DFT results

| formula | space group | system | expt. | method | remark | result |
|---|---|---|---|---|---|---|
| trigonal Mo$_2$SeTe$_7$W$_2$ | P3m1, no. 156 | ε_[1$\bar{1}$00] = -1%, uniaxial | - | HSE | - | computed E$_g$^dir 0.866 eV |
| triclinic C$_5$H$_6$N$_2$O$_5$ | P$\bar{1}$, no. 2 | under 2 GPa | - | GW (G₀W₀@r2SCAN) | - | computed E$_g$^dir 5.053 eV |
| tetragonal AsNb$_9$O$_{25}$ | P4/n, no. 85 | - | - | r2SCAN+rVV10 | - | computed E$_g$^dir 2.835 eV |
| monoclinic C$_{34}$H$_{22}$S$_4$ | C2/m, no. 12 | under 1 GPa | - | rVV10 | - | computed E$_g$^dir 0.793 eV |
| MgZnTe2 | Pmn21 | +3% uniaxial strain along [100], other dimensions held | - | HSE | - | computed E$_g$^dir 2.420 eV; strain energy E$_s$ 5.606 meV/atom; uniaxial normal stress (compression negative) 1.942 GPa |
| MgC2 | P42/mnm | -1.5% biaxial strain in the (100) plane | - | r2SCANh | - | computed E$_g$^dir 3.808 eV |
| rock-salt CsCl | Fm-3m | - | CsCl (Pm-3m): band gap = 8.0 eV | GW (G₀W₀@PBE) | - | computed E$_g$^dir 7.681 eV |
| tetragonal Ge$_5$SSe$_3$Te | I4mm, no. 107 | - | - | HSE | - | computed E$_g$^dir 0.693 eV |
| tetragonal BiCuTe$_2$ | I$\bar{4}$2d, no. 122 | - | - | HSE | - | computed E$_g$^dir 0.877 eV |
| cubic O$_6$Pb$_2$SnTi | Fm$\bar{3}$m, no. 225 | under biaxial strain of +2.25% in the (001) plane, other dimensions fixed | - | GGA-PBEsol | - | computed E$_g$^dir 2.290 eV |
| trigonal Ge$_2$SeTe$_3$Zn$_2$ | P3m1, no. 156 | constrained to the Sn$_2$Zn$_2$SeTe$_3$ lattice | - | HSE | - | computed E$_g$^dir 0.669 eV |
| trigonal BeCd$_5$Se$_4$Te$_2$ | P3m1, no. 156 | - | - | GGA-PBEsol | doubtful: the gap is so narrow that the bands may be crossed or inverted | computed E$_g$^dir 0.051 eV |
| orthorhombic C$_5$H$_{12}$Cl$_2$N$_2$Pd | P2$_1$2$_1$2$_1$, no. 19 | under 1.5 GPa | - | r²SCAN | - | computed E$_g$^dir 2.425 eV |
| monoclinic Cd$_3$PbS$_4$ | Pm, no. 6 | (001)-plane biaxial strain: +1.5% | - | HSE | - | computed E$_g$^dir 2.591 eV; hole eff. mass (directional harmonic avg.) 0.796 m_e; strain energy E$_s$ 2.094 meV/atom; average in-plane stress (tensile positive) 0.898 GPa |
| orthorhombic CuInS$_3$Sr | Cmcm, no. 63 | ε_[001] = -1%, uniaxial | - | HSE | - | computed E$_g$^dir 1.603 eV |
| trigonal O$_9$Sr$_3$Ti$_2$Zr | P$\bar{3}$m1, no. 164 | - | - | GW (G₀W₀@HSE06) | - | computed E$_g$^dir 4.530 eV |
| monoclinic AsPTe$_3$ | C2/m, no. 12 | - | - | HSE06+D3(BJ) | - | computed E$_g$^dir 0.246 eV |
| ZnWO4 | P2/c | - | - | HSEsol | - | computed E$_g$^dir 4.409 eV |
| rhombohedral ytterbium oxide chloride | R$\bar{3}$m, no. 166 | - | - | B3LYP | 4f levels left out | computed E$_g$^dir 6.950 eV |
| MgGeAl2In2O8 | Cm | - | - | HSE | - | computed E$_g$^dir 3.872 eV |
| Sc3Al3WO12 | R3 | - | - | OFR2 | - | computed E$_g$^dir 3.633 eV |
| CaIrO3-type Al2O3 | Cmcm | - | Al2O3 (hR10, R-3c): band gap = 8.7 eV (ceramic, >99% purity) | r²SCAN | - | computed E$_g$^dir 5.611 eV |
| 9R-barium metasilicate | - | (0001)-plane biaxial strain: -1.5% | - | HSE | - | computed E$_g$^dir 6.065 eV; hole eff. mass (directional harmonic avg.) 2.047 m_e; average in-plane stress (tensile positive) -5.916 GPa |
| tetragonal Co$_5$Sb$_5$V$_4$ | I$\bar{4}$, no. 82 | (100)-plane biaxial strain: -1% | - | GGA-PBEsol | - | computed E$_g$^dir 0.917 eV |